First-principles data

Crystal & Symmetry & System & Method & Remark & Result \\
\hline
tetragonal AlO₆Ta₂ & P4₂/mnm & (100)-oriented surface, 4.6-Å-thick slab & GGA-PBEsol & - & work function Φ 3.98 eV \\
cubic Ag₇Sn & Fm-3m & Pb on the Sn site, 1/4 substitution & optB86b-vdW & doubtful: it includes the strain energy of another functional's geometry & substitution energy 0.58 eV \\
SrS2 & C2/c & (010) surface, 6.7 Å film & GGA-PBEsol & - & calculated minimum direct energy gap 1.264 eV \\
La2YSb2 & P4/mbm & - & PET-OMat-S (machine-learned potential) & - & ΔHf -1.04 eV atom⁻¹ \\
2H-Te₂W & - & Ni on the W site, 1/8 substitution & r²SCAN & doubtful: the moment doesn't fit the electron count, so bands are partly filled on this k-mesh & M_tot per cell 1.111 μB; largest on-site spin moment 0.454 μB \\
tetragonal LaPdRhSi₂ & I-4m2 & (100)-oriented surface, 4.1-Å-thick slab & AM05 & - & DOS within ~0.2 eV of EF 0.864 states/eV per atom \\
monoclinic Co₂CuMnN & P2/m & Cd on the Cu site, 1/6 substitution & r²SCAN & - & lattice constant a 3.750 Å; cell parameter along the b axis 3.750 Å; c 3.899 Å; mean dopant–neighbour distance over the 12 closest atoms 2.748 Å; ΔV_atom/V_atom 1.440 % \\
orthorhombic IrPdSi₂ & Pmc2₁ & (010)-oriented surface, 12.1-Å-thick slab & GGA-PBEsol & doubtful & work function Φ 4.39 eV \\
Ti₂W₃ & - & slab cut parallel to the (0001) plane, around 9 Å thick, {111} surface in the parent cubic setting & PBEsol+DMFT & - & max. long-lived d moment (PM state) 0.324 μB; maximum instantaneous local moment of a d shell 1.661 μB; quasiparticle mass renormalization 1.155 \\
trigonal AsGaIn₂P₂ & P-3m1 & (10-10)-oriented surface, 9.9-Å-thick slab & HSE & - & DOS within ~0.2 eV of EF 0.143 states/eV per atom \\
Sn2Si2CGe3 & Cmm2 & neutral Ge vacancy (next to 3 Si and 1 Sn), 32-atom cell, from the pure elements & DFT-LDA & - & E_form 2.87 eV \\
rhombohedral Ca₂Cl₂S & R-3m & Se on the S site, 1/7 substitution & HSE06+D3(BJ) & - & calculated width of the largest electronic gap close to EF 4.775 eV; calculated E_LUMO − E_HOMO 4.775 eV \\
tetragonal AuPd₄Sc₅ & P4/mmm & (101)-oriented surface, 12.8-Å-thick slab & DFT-LDA & - & DOS within ~0.2 eV of EF 0.758 states/eV per atom \\
trigonal Al₂C₂Hf₃Ta & P3m1 & - & MS-PBEl & - & DOS within ~0.4 eV of EF 0.316 states/eV per atom \\
PdF2-type CoF₂ & - & neutral F monovacancy, F-rich environment, 24 atoms per supercell & r²SCAN & not the ground state; doubtful: the run may have ended in a false, metastable or unconverged electronic or spin state & E_form 2.64 eV \\
Al2PAs & R-3m & (11-20) surface, 3.6 Å film & DFT-LDA & doubtful: it includes the strain energy of another functional's geometry & γ_surf 0.72 J/m² \\
tetragonal ordered Ta₀.₂Nb₀.₈ & I4/m & (001)-oriented surface, 9.8-Å-thick slab & HSE12s & - & DOS within ~0.2 eV of EF 0.723 states/eV per atom \\
rhombohedral Cu₆Pt & R-3 & - & EAM (force field) & - & single-crystal elastic constant C44 49.73 GPa; maximum phonon frequency at Γ (simulation cell) 267.3 cm^-1; Voigt-Reuss-Hill Poisson ratio ν_VRH 0.324; longitudinal wave velocity of the polycrystalline aggregate 4.355 km s⁻¹; transverse wave speed cT in a polycrystalline solid 2.220 km s⁻¹; Debye temperature from elastic wave velocities 326.6 K \\
FrNa2SbS4 & I-42m & Sn substituting for Sb, 1 in 4 & BEEF-vdW & - & M_tot per cell 0.999 μB; largest on-site spin moment 0.136 μB \\
trigonal Si₂Ti & P3₂12 & Bi on the Si site, 1/18 substitution & SevenNet-l3i5 (machine-learned potential) & - & substitution energy 2.09 eV \\
cubic Fe₂TiZn₂₀ & Fd-3m & - & HSE & - & mean atomic volume 14.3 Å³ per atom \\
monoclinic AuLiS₂ & C2/m & (100)-oriented surface, 6.7-Å-thick slab & HSE & doubtful: two programs disagree under PBEsol & shortest interatomic distance 2.353 Å \\
tetragonal Cu₂IrNi & P4mm & (110)-oriented surface, 3.7-Å-thick slab & PBEsol+SOC & doubtful: it includes the strain energy of another functional's geometry & γ_surf 2.42 J/m² \\
tetragonal CoNi₂Pt & I4/mmm & (100)-oriented surface, 5.4-Å-thick slab & optB88-vdW & - & total magnetic moment per atom 0.92 μ_B/atom \\
MoS₆SnW & - & 2D slab & GGA-PBEsol & - & conduction band minimum below the vacuum level 5.41 eV \\
tetragonal NiSi₂Ti & P4/nmm & (100)-oriented surface, 10.7-Å-thick slab & PET-OMat-S (machine-learned potential) & - & γ_surf 2.02 J/m² \\
FeMnCo2Ni8 & P-31m & - & MEAM (force field) & - & single-crystal elastic constant C44 73.24 GPa; maximum phonon frequency at Γ (simulation cell) 291.3 cm^-1; Voigt-Reuss-Hill Poisson ratio ν_VRH 0.307; longitudinal wave velocity of the polycrystalline aggregate 5.894 km s⁻¹; transverse wave speed cT in a polycrystalline solid 3.113 km s⁻¹; Debye temperature from elastic wave velocities 463.6 K \\
orthorhombic AgSeY₂ & Cmcm & (001)-oriented surface, 8.3-Å-thick slab & MS-PBEl & - & DOS within ~0.2 eV of EF 0.685 states/eV per atom \\
monoclinic CdCu₂GeSTe₃ & Cm & (010)-oriented surface, 8.4-Å-thick slab & r²SCAN & - & calculated energy band gap 1.09 eV \\
L12 Fe3Ga & Pm-3m & Ag substituting for Ga, 1 in 8 & HSE03 & - & DOS within ~0.4 eV of EF 0.509 states/eV per atom; electron spin polarization in an energy window around EF -51.73 %; M_tot per cell 65.59 μB; largest on-site spin moment 2.963 μB \\
tetragonal BiGa₂Ge & I-42d & - & SevenNet-l3i5 (machine-learned potential) & - & mean atomic volume 27.0 Å³ per atom \\
BiI₂O₂Y & - & Se on the I site (next to 1 Bi, 4 I, 4 O and 4 Y) in a sheet, 1/8 substitution & GGA-PBEsol & - & M_tot per cell 0.997 μB; largest on-site spin moment 0.542 μB \\